DFT results

1. InGaZnO4 in the amorphous state, Zn atom (bonded to 4 O; 3.26 Å from the defect) at interstitial H (charge -1; as H on metal; nearest metals Ga at 1.6 Å, Ga at 2.1 Å, Zn at 3.3 Å, In at 3.3 Å and Ga at 3.3 Å): HSE06 on r²SCAN geometries (remark: such values missed their lab check; a learned potential made the glass; usually not the lowest form at this charge) C_Q (e²qQ/h) of ⁶⁷Zn -19.6 MHz
2. isolated neutral Xe–Pb atom pair, lowest electronic state found, head-on collision, vs. center-of-mass energy: scalar-relativistic Hartree-Fock (remark: not checked against measurements) internuclear separation at closest approach for E = 300 eV 1.068 Å, internuclear separation at closest approach for E = 1000 eV 0.797 Å, internuclear separation at closest approach for E = 3000 eV 0.582 Å
3. Ge atom inserted into amorphous SiO2, for q = 0, averaged over cells with only the lowest-energy site of each counted: r²SCAN (remark: a learned potential made the glass) net atomic charge of Ge from Bader analysis 0.88 e, spin moment of the whole cell (N↑ − N↓) 0 μ_B
4. reaction Cu(P(CH3)3)(Cp)* + H* → Cu(P(CH3)3)* + CpH* on Al-terminated θ-CuAl2(001): r²SCAN+rVV10//rev-vdW-DF2 (remark: this method puts whole depositions too far uphill) reaction energy with each species adsorbed separately -1.59 eV
5. alpha-quartz silicon(IV) oxide (space group P3_221), complex of As on the Si site and a H interstitial defect, charge 0, C1 symmetry, local vibrational mode: the 4th highest of 4, in a phonon gap: r²SCAN (remark: its lab check passed, but had no case like this; may lie within the host's longitudinal optical band) harmonic vibrational frequency 910 cm-1
6. nitrided SiO2 on 4H-SiC(11-20), mean line of the regular O atoms inside the amorphous SiO2 in a stack: PBEsol on HSE06 geometries (remark: one small model of the interface) standard deviation of per-atom O 1s shifts in the initial-state approximation 0.12 eV
7. gas-phase dissociative ionization e⁻ + YMe2 → YMe⁺ + CH3 + 2 e⁻: PBE0-D3(BJ)//ωB97X-D3(BJ) (remark: not checked against measurements) 0 K thermochemical threshold energy 8.49 eV
8. non-crystalline SiCN hydrogenated to 21 at.% H (cell formula Si46N32C26H28), one Ar atom, min.-energy site, 1 cell, d(center–nearest atom) = 2.54 Å in pristine glass, min. contact d(Ar···H) = 2.57 Å: r²SCAN on r²SCAN+rVV10 geometries (remark: not checked against measurements; the glass is a bond-switching model) E_sol (vs. free gas, < 0 if bound) -0.07 eV
9. aqueous cleavage of the Ge-O bond of Ge(OH)3-OSiH3 (a cluster model of SiGe's oxide) by HO2⁻ (keeping its O-O bond), associative attack at 1 molar etchant, with 3 more water molecules included explicitly: B3LYP-D4/C-PCM (remark: this method missed its lab check) increase in Gibbs energy at 25 °C across the pair of points setting the barrier in ωB97M-V 36.5 kJ/mol
10. Si3N4 in the amorphous state, reaction Si-N + H2 → Si-H + H-N of one molecule with one Si-N bond, bond with min. E_TS among those tested: r²SCAN on r²SCAN+rVV10 geometries (remark: barely checked against measurements; a learned potential made the glass; probably about 0.2 eV too low, to judge by coupled cluster on molecules) reaction barrier measured from the molecule's most stable state beside the bond 0.64 eV
11. gas-phase ion-pair formation e⁻ + MoCp(OMe) → Mo(OMe)⁺ + Cp⁻ + e⁻: r²SCAN-D4//ωB97X-D3(BJ) (remark: not checked against measurements) 0 K thermochemical threshold energy 9.36 eV
12. bare Pt(111), reaction HfCp2Me2 → C12H15Hf* + H* (by C-H scission; HfCp2Me2 = bis(cyclopentadienyl)dimethylhafnium), 1.07 nm² cell, gas at 10 Pa: transition-state theory on optB88-vdW//r²SCAN+rVV10 (remark: r2SCAN+rVV10 missed its lab check on sticking probabilities; a lower, reacted state exists; its electronic state is in doubt; with estimated vibrations) Arrhenius activation energy referenced to the adsorbed state at 250 °C 0.28 eV, log10 of the forward rate constant from the adsorbed state (s⁻¹) at 250 °C 10.0, log10 of the back-reaction rate constant in s⁻¹ at 250 °C 4.9, log10 of the reaction probability at 250 °C 0.0
13. a stack of α-In2Se3-type Ga2Se3 (fourfold side down), α-In2Se3-type Ga2Se3 (fourfold side down) and α-In2Se3-type Ga2Se3 (fourfold side up) (bottom to top) in AbBcA BcCaB CbAaC stacking, sites lettered from the bottom, anions in capitals: HSE06 on r²SCAN+rVV10 geometries (remark: not checked against measurements) CBM weight on layer 2 from the bottom 4 %, CBM weight on layer 3 from the bottom 0.00 %
14. SnNb3S6 (space group P6322), r2SCAN structure: LAK + Boltzmann transport with a constant mean free path (remark: the same calculation in r2SCAN missed its lab check; so anisotropic that a polycrystal's value can lie far from the mean) effective carrier density derived from the magnitude of the averaged Hall coefficient at 295 K 0.572 ×10²² cm⁻³, μ_H/λ at 295 K (mean free path λ in nm) 2.92 cm²/Vs
15. Mo(PF)F* → MoF* + PF* on Mo(110): rev-vdW-DF2 (remark: this method missed its lab check) activation energy from the adsorbed reactant 0.88 eV
16. yttrium-doped GaN, hexagonal BN-like polymorph with planarity enforced, 8.33% cation-site doping, zero stress, one Ga44Y4N48 special quasirandom structure (SQS): r²SCAN (remark: the same calculation in HSE06 missed its lab check) computed energy band gap (counting any defect levels) 1.75 eV
17. Rh substituting for Ti in amorphous Ru50Ti50, averaged over sites: RPBE on r²SCAN geometries (remark: not checked against measurements; a learned potential made the glass; only 1 site gave a value; sites were chosen for an easy hop of the host's atom) binding energy with an adjacent titanium vacancy, positive when binding is favorable 0.03 eV, barrier to jump into a neighbouring Ti vacancy 0.96 eV
18. gas-phase reaction SiH3(NsBu2) + H2O → SiH3(OH) + HNsBu2: transition-state theory on r²SCAN-D4//PBE0-D3(BJ) (remark: not checked against measurements; the barrier from the reactants' complex may be much higher) common logarithm of the pseudo-unimolecular rate constant in s⁻¹ at 200 °C with the co-reactant at 100 Pa -5.3, common logarithm of the pseudo-unimolecular rate constant in s⁻¹ at 300 °C with the co-reactant at 100 Pa -4.1, common logarithm of the pseudo-unimolecular rate constant in s⁻¹ at 400 °C with the co-reactant at 100 Pa -3.3
19. gas-phase reaction SnCl3(OPh) → SnCl3 + OPh: a collision-limit estimate on ωB97M-V//PBE0-D3(BJ) (remark: not checked against measurements) log10 of an upper bound on the high-pressure rate constant in s⁻¹ at 200 °C -6.4, log10 of an upper bound on the high-pressure rate constant in s⁻¹ at 300 °C -1.9, log10 of an upper bound on the high-pressure rate constant in s⁻¹ at 400 °C 1.2
20. gas-phase reaction SiBr4 + HF → SiFBr3 + HBr: ωB97M(2)//PBE0-D3(BJ) (remark: not checked against measurements; the barrier from the reactants' complex may be much higher) one-step activation enthalpy at 298 K relative to the separated reactants 130.7 kJ/mol
21. dissociative electron attachment to gas-phase PO(OH)2 forming OH⁻ and PO(OH): PBE0-D3(BJ)//ωB97X-D3(BJ) (remark: not checked against measurements) 0 K thermochemical threshold energy 0.92 eV
22. clean RuAl(110) slab, C atom (bonded to 3 H and Al, and to Ru of the surface) of intact adsorbed AlMe2(OiPr), coverage 1.00 × 10¹⁴ cm⁻²: r²SCAN on r²SCAN+rVV10 geometries (remark: at best metastable, as a reacted form is lower) Q_Bader of C (ground state) -0.53 e, atoms-in-molecules (AIM) charge on C with the core vacancy present and its charge counted -1.26 e, Bader electrons gained by the adsorbate upon core-hole creation (overestimates the charge transfer) 0.60
23. m-Hf0.5Zr0.5O2 (010) slab in vacuum (P21/c, 6 cation layers), Hf/Zr/Hf/Zr plane sequence, 1 O replaced per side per 27 Å² cell, with 2 Cl for every O removed: LDA on r²SCAN+rVV10 geometries (remark: not checked against measurements) γ_surf (mean of both faces, relative to the crystal and free HCl and H2O at 0 K) 1.08 J/m2, energy measured from bulk monoclinic (P21/c) and reservoirs of free HCl and H2O at 0 K 298.8 meV per cation, ΔE_rxn per O exchanged for 2 Cl (clean-slab reference, HCl consumed, H2O formed, negative if favored) -0.938 eV, unsigned vacuum potential jump ΔV_vac between opposite faces 0.35 eV
24. gaseous Co(CO)2(NO)(OH2)⁺, doublet, cation of: aquadicarbonyl(nitrosyl)cobalt: ωB97X-D3(BJ) ZPVE 1.273 eV